DFT results

When SiO2 (I-42d) is calculated with G0W0 with the Bethe-Salpeter equation (from r2SCAN), the theoretical optical bandgap at the G0W0/BSE level is 8.51 eV, the lowest zero-momentum exciton energy EX (G0W0/BSE) is 8.51 eV and the theoretical excitonic binding energy entering the optical bandgap is 1.31 eV. Measurements on SiO2 (phase not stated) find a band gap of 8.95 eV.